Computed values

PBEsol ΔSCF on r2SCAN+rVV10 geometries run on clean TiN(100) slab, O atom (bonded to C, and to Ti of the surface; O-C 1.17 Å, O-surface Ti 2.46 Å; one of 3 alike) of intact adsorbed Mo(CO)6, coverage 0.86 × 10¹⁴ cm⁻² (remark: its lab check passed, but had no case like this) finished: O 1s BE (vs. EF, one-point calibration to experiment) = 533.35 eV
HSE06 on r2SCAN geometries run on amorphous InGaZnO₄ quenched at 270 K/ps, Zn atom (bonded to 3 O; to 4 O without the defect; 2.53 Å from the defect) at an O vacancy holding two H (charge +2; as one H on metal and a hydroxyl; the missing O was bonded to 3 Zn; nearest metals Zn at 1.8 Å, Zn at 2.2 Å, Zn at 2.5 Å, Zn at 3.2 Å and In at 3.7 Å) (remark: such values missed their lab check; a learned potential made the glass) finished: ⁶⁷Zn C_Q = 45.9 MHz
PBE0-D3(BJ)//ωB97X-D3(BJ) run on gas-phase ion-pair formation e⁻ + ZrMe2 → ZrMe⁺ + CH3⁻ + e⁻ (remark: not checked against measurements; a ground state's spin is unsure) finished: 0 K thermochemical threshold energy = 9.23 eV
r2SCAN on r2SCAN+rVV10 geometries run on clean m-HfO₂(1̄11), C atom (in C4F5; bonded to 2 C and F) of reacted hexafluorobutadiene (split into C4F5 (on Hf and O) and F (on Hf)), coverage 0.76 × 10¹⁴ cm⁻² (remark: other products may be lower) finished: ground-state q_Bader(C) = 0.42 e
DFT (LDA) run on wurtzite ZnO doped with 33.3% Mg on the cation sites, (0001)-oriented film at 0% biaxial strain, single Zn₃₂Mg₁₆O₄₈ special quasirandom structure (remark: not checked against measurements) finished: vL along c at constant D = 6.89 km s⁻¹
DFT-r2SCAN run on GaN:Si (P63mc, [Si] = 2.7×10²¹ cm⁻³, 6.25% of Ga sites), neutral dopants arranged periodically, fixed undoped r2SCAN cell, without spin-orbit interaction (remark: not checked against measurements) finished: doping-induced valence band edge shift (aligned at the host cores) = -0.077 eV, spectral weight retained by the valence band edge = 83 %, VBM weight on Si = 0.3 %, host-core-aligned shift of the conduction band minimum (CBM) with doping = -0.162 eV, unfolded spectral weight of the conduction band minimum = 98 %, silicon character of the conduction band edge = 2.8 %
DFT-PBEsol run on polar orthorhombic (Pca2_1) ZrO₂, Al on 3.12% of cation sites, Ga on 3.12% of cation sites, compensating O vacancies on 1.56% of O sites, zero stress, single Zr₃₀AlGaO₆₃ SQS, single domain, axis 1 ∥ long axis, axis 3 ∥ P (fluorite reference) (remark: not checked against measurements) finished: second-order elastic constant C44 = 59 GPa, second-order elastic constant C55 = 48 GPa, second-order elastic constant C66 = 89 GPa
DFT-PBEsol run on Ca-doped m-HfO₂ (P21/c), 3.12 cat% Ca, with 1.56% compensating O vacancies, epitaxially strained to the (001) plane of the polar phase at 0% biaxial strain, in its own lowest-energy orientation, single Hf₃₁CaO₆₃ SQS (remark: not checked against measurements) finished: εr^S (static, mean) = 18.0, out-of-plane static permittivity at fixed strain, long axis along the film normal and twofold axis in plane = 15.3, average high-frequency dielectric constant ε∞ = 4.91, lowest principal low-frequency permittivity at constant strain, electronic plus ionic = 14.9, intermediate principal component of the static permittivity tensor (clamped) = 19.4, highest principal component of the static clamped-strain permittivity = 19.8
DFT-PBEsol run on polar orthorhombic (Pca21) Hf0.5Zr0.5O2 with S on 3.12% of the anion sites, stress-free, one quasi-random Hf16Zr16O62S2 cell (remark: not checked against measurements) finished: calculated bandgap energy (counting any defect levels) = 2.6 eV
optB88-vdW on rev-vdW-DF2 geometries run on pristine Cu(111), ordered monolayer of the thiol C6H5F9S (R-SH → RS* + ½ H2, R = 1H,1H,2H,2H-perfluorohexyl), grafting density 3.64 molecules/nm², 2 per simulation cell (remark: not checked against measurements; without the metal adatoms that real thiolates bind) finished: reaction energy per molecule relative to the uncoated surface and gas-phase molecules (negative = favorable) = -1.79 eV
DFT-r2SCAN run on monoclinic Al1 Cu1 (C2/m), point defect Co_{Al}, crystallographic position 2d, occupied by Al in the ideal crystal, for the cell choice having β = 125° (remark: it's magnetic in only some functionals) finished: defect relaxation volume (240-site supercell) = -3.0 Å3, separation between the defect atom and its nearest Cu neighbour = 2.39 Å, Q_Bader(Co), defect atom = -0.47 e, local magnetic moment of the Co defect atom, positive when parallel to the cell's total moment = 1.51 μ_B
ωB97X-D3(BJ) run on gaseous Te(OH)(OiPr)⁻, doublet, anion of: hydroxo(isopropoxo)tellurium finished: Hirshfeld atomic charge of Te = -0.11 e, Hirshfeld charge on the hydroxyl group = -0.39 e, net Hirshfeld charge on the OiPr ligand = -0.51 e, Te Hirshfeld spin population = 0.77, Hirshfeld Nα − Nβ for the hydroxo ligand = 0.11, net spin on the OCH(CH₃)₂ ligand by Hirshfeld partitioning = 0.12
PBEsol on HSE06 geometries run on corundum (aluminium oxide), point defect Sn_{Al}, charge 0, spin 1/2, about C3 symmetry, nucleus: Al with 6 O at 1.85 to 2.01 Å, 4.94 Å from the atom with the most spin, mean of 3 alike (remark: this charge is never the stable one; the isotropic part lacks core polarization) finished: ²⁷Al isotropic hyperfine coupling constant = 5.54 MHz, ²⁷Al dipolar hyperfine coupling b (A∥ = a_iso + 2b) = 0.22 MHz
DFT-HSE06 run on O vacancy with added S near the amorphous HfO₂/amorphous In₂O₃ interface, 1.0 Å into the a-HfO₂ from interface 1 (remark: one site in one model; a lower structure may be missing; not checked against measurements) finished: S binding energy at fixed charge state q = +2 (free-atom reference, positive = bound) = 2.91 eV, energy required to remove the S atom to a free atom, with the Fermi level at the VBM of amorphous In₂O₃ = 5.00 eV, dissociation energy for release of a free S atom, EF at midgap of a-In₂O₃ = 2.96 eV, binding energy with respect to atomic S (positive = exothermic binding) at EF = EC of amorphous In₂O₃ = 3.19 eV
B2GP-PLYP-D3(BJ)//ωB97X-D3(BJ) run on ion-pair production in the gas phase (e + WFCl₂ → WFCl⁺ + Cl⁻ + e) (remark: not checked against measurements) finished: 0 K thermochemical threshold energy = 8.97 eV
r2SCAN+rVV10//rev-vdW-DF2 run on Al(CH₃CH(CH₃)O)I2* → Al(CH₃CH(CH₃)O)I* + I* on the Al-terminated γ-TiAl(110) surface (remark: this method puts whole depositions too far uphill; the slab's lower magnetic state isn't used) finished: surface reaction energy ΔE, each adsorbate in its own cell = 0.19 eV